Simulation summary

Q: What does harmonic transition-state theory on optB88-vdW//rev-vdW-DF2 give for dissociation of adsorbed SiH3CH3 into adsorbed CH3 and SiH3 on the Si-terminated (112) surface of tetragonal MoSi2 carrying 8.1 Cl atoms per nm² (supercell area of 1.24 nm²) (remark: the same calculation in rev-vdW-DF2 missed its lab check on clean surfaces' barriers; the layer has a lower arrangement that the search missed; the surface itself rearranges; the layer rearranges into a higher form than its reference, and a lower one may exist; may include a further rebuilding of the surface)?
A: The log₁₀ of the reaction probability per gas-surface collision at 300 °C, without blocking by the layer is -24.6.

Task: estimate the harmonic transition-state theory on optB88-vdW//rev-vdW-DF2 result for the dissociation of adsorbed CH3CH2OH into adsorbed CH2CH2OH and H on Cl-precovered Ir(111) (7.8 Cl atoms per nm²) (supercell area of 1.03 nm²) (remark: the same calculation in rev-vdW-DF2 missed its lab check on clean surfaces' barriers; the barrier may be too high, as the path starts above the reactants' lowest state; the search may have missed a lower arrangement of the layer).
Answer: log₁₀ of the reaction probability per gas-surface collision at 300 °C, without blocking by the layer -11.5

Task: estimate the harmonic transition-state theory on RPBE//rev-vdW-DF2 result for the reaction SiH3Cl* → SiH3* + Cl* on Si-terminated PtSi(011) (axes b < a < c) precovered with 6.3 Cl per nm² (1.58 nm² cell) (remark: the surface itself rearranges).
Answer: log₁₀ of the reaction probability per gas-surface collision at 300 °C, without blocking by the layer -31.2

Q: What does harmonic transition-state theory on optB88-vdW//rev-vdW-DF2 give for the reaction MoCp2Cl2* → MoCpCl2* + (Cp)* on Mo(110) precovered with 11.4 H per nm² (supercell area of 1.75 nm²) (remark: the same calculation in rev-vdW-DF2 missed its lab check on clean surfaces' barriers; any barrier to entering the layer is left out; DFT didn't follow the whole path; may be too fast, as any rise to the separated fragments isn't counted)?
A: The log₁₀ of the reaction probability per gas-surface collision at 300 °C, without blocking by the layer is 0.0.

Task: estimate the harmonic transition-state theory on optB88-vdW//rev-vdW-DF2 result for the reaction Ru(Me-amd)2(CO)2* → Ru(Me-amd)2(CO)* + CO* on Ru(10-15) precovered with 5.9 NH per nm² (1.69 nm² cell, Me-amd: N,N'-dimethylacetamidinate) (remark: the same calculation in rev-vdW-DF2 missed its lab check on clean surfaces' barriers; the layer rearranges into a higher form than its reference, and a lower one may exist; the search may have missed a lower arrangement of the layer; any barrier to entering the layer is left out; may be too fast, as any rise to the separated fragments isn't counted).
Answer: log₁₀ of the reaction probability per gas-surface collision at 300 °C, without blocking by the layer 0.0

Task: estimate the harmonic transition-state theory on optB88-vdW//rev-vdW-DF2 result for the reaction Rh(C2H4)2(acac)* → Rh(CH3C(O)CHC(CH2)O)(C2H4)2* + H* on Rh(111) precovered with 5.7 NH per nm² (1.57 nm² cell, acac: acetylacetonate) (remark: the same calculation in rev-vdW-DF2 missed its lab check on clean surfaces' barriers; the barrier may be far too high, as the path may not begin at the reactant's lowest pose; any barrier to entering the layer is left out; may be too fast, as any rise to the separated fragments isn't counted).
Answer: log₁₀ of the reaction probability per gas-surface collision at 300 °C, without blocking by the layer -6.9

Q: What does harmonic transition-state theory on r2SCAN+rVV10//rev-vdW-DF2 give for the reaction Si3H8* → SiH3SiHSiH3* + H* on Si-terminated C54-TiSi2(111) precovered with 3.9 (Cp) per nm² (supercell area of 1.82 nm²) (remark: the same calculation in rev-vdW-DF2 missed its lab check on clean surfaces' barriers; the layer has a lower arrangement that the search missed; the surface itself rearranges; the layer rearranges into a higher form than its reference, and a lower one may exist; the barrier may be too low, as DFT didn't follow the whole path)?
A: The log₁₀ of the reaction probability per gas-surface collision at 300 °C, without blocking by the layer is -20.4.

Q: What does harmonic transition-state theory on RPBE//rev-vdW-DF2 give for the reaction Co(Me-amd)2* → Co(CH3NC(CH3)NCH2)(Me-amd)* + H* on Co/Si-terminated CoSi(100) precovered with 2.6 Me-amd per nm² (1.56 nm² cell, Me-amd: N,N'-dimethylacetamidinate) (remark: the surface itself rearranges; the layer rearranges into a higher form than its reference, and a lower one may exist; any barrier to entering the layer is left out; may be too fast, as any rise to the separated fragments isn't counted)?
A: The log₁₀ of the reaction probability per gas-surface collision at 300 °C, without blocking by the layer is -50.0.

Q: What does harmonic transition-state theory on rev-vdW-DF2 give for the reaction Ni(EtCp)2* → Ni(EtCp)* + (EtCp)* on Ni/Si-terminated NiSi(111) precovered with 2.6 N(CH3)2 per nm² (supercell area of 1.54 nm²) (remark: this method missed its lab check on clean surfaces' barriers; a lower path may have been missed; any barrier to entering the layer is left out; only an estimate, as no saddle converged; may be too fast, as any rise to the separated fragments isn't counted)?
A: The log₁₀ of the reaction probability per gas-surface collision at 300 °C, without blocking by the layer is -6.8.

Q: What does harmonic transition-state theory on optB88-vdW//rev-vdW-DF2 give for the reaction Ru(dmbd)(CO)3* → Ru(dmbd)(CO)2* + CO* on Al-terminated RuAl(100) precovered with 14.9 Al per nm² (1.61 nm² cell, dmbd: 2,3-dimethylbutadiene) (remark: the same calculation in rev-vdW-DF2 missed its lab check on clean surfaces' barriers; the saddle has no imaginary mode on a rigid slab; the surface itself rearranges; the layer is metastable; the saddle is mainly another motion than the bond's breaking; may be too fast, as any rise to the separated fragments isn't counted)?
A: The log10 of the reactive sticking probability at 300 °C is 0.0.

Task: estimate the harmonic transition-state theory on r2SCAN+rVV10//rev-vdW-DF2 result for the reaction NiCp(NO)* → Ni(Cp)* + NO* on Ni-terminated δ-Ni2Si(100) (axes b < a < c) precovered with 2.9 N(CH3)2 per nm² (1.05 nm² cell) (remark: the same calculation in rev-vdW-DF2 missed its lab check on clean surfaces' barriers; the barrier may be too high, as the path starts above the reactants' lowest state; the layer rearranges into a higher form than its reference, and a lower one may exist; may be too fast, as any rise to the separated fragments isn't counted).
Answer: log₁₀ of the reaction probability per gas-surface collision at 300 °C, without blocking by the layer 0.0

Task: estimate the harmonic transition-state theory on optB88-vdW//rev-vdW-DF2 result for the surface reaction SiH2Cl2_ad → SiHCl2_ad + H_ad on Si-terminated WSi2(112) (tetragonal phase) in the presence of 14.5 coadsorbed O per nm² (supercell area of 1.24 nm²) (remark: the same calculation in rev-vdW-DF2 missed its lab check on clean surfaces' barriers; the layer has a lower arrangement that the search missed; the barrier may be too high, as the path starts above the reactants' lowest state; the surface itself rearranges; the layer rearranges into a higher form than its reference, and a lower one may exist; may include a further rebuilding of the surface).
Answer: log₁₀ of the reaction probability per gas-surface collision at 300 °C, without blocking by the layer -22.7